Calculated properties

zinc-blende gallium arsenide, Ga-site Li (Li_Ga), net charge -2 e
functional: GGA-PBEsol
remark: from a small supercell, whose images affect the defect strongly
distance from Li to As (the 4 nearest As): 2.40 Å
stretching force constant between Li and As (the 4 nearest As): 3.5 eV/Å²